First-principles data

Crystal & Case & Functional & Effective coordination number of nitrogen & Mean interatomic distance from N to its bonded neighbors [angstrom] \\
\hline
Li+V co-substituted AlN in the zinc blende structure (cation site fractions: Li 12.5%, V 12.5%) & stress-free, one quasi-random Al36Li6V6N48 cell & r2SCAN+rVV10 & 3.8 & 1.883 \\
AlN, layered hexagonal, buckling suppressed by constraint, cation-site dopants Zn (16.7%) and Ti (16.7%) & clamped to the wurtzite phase's (0001) plane at +1% biaxial strain, one quasi-random Al32Zn8Ti8N48 cell & r2SCAN+rVV10 & 3.7 & 1.878 \\
B1-phase AlN with Li occupying 8.33% and Ti occupying 16.7% of cation sites & stress-free, one quasi-random Al36Ti8Li4N48 cell & r2SCAN+rVV10 & 5.8 & 2.034 \\
Be+Ge co-substituted AlN in the zinc blende structure (cation site fractions: Be 4.17%, Ge 4.17%) & stress-free, one quasi-random Al44Be2Ge2N48 cell & r2SCAN+rVV10 & 4.0 & 1.885 \\
layered hexagonal (held flat) AlN with Ca on 16.7% of the cation sites and Si on 16.7% of the cation sites & clamped to the wurtzite phase's (0001) plane at -2% biaxial strain, one quasi-random Al32Ca8Si8N48 cell & r2SCAN+rVV10 & 3.0 & 1.810 \\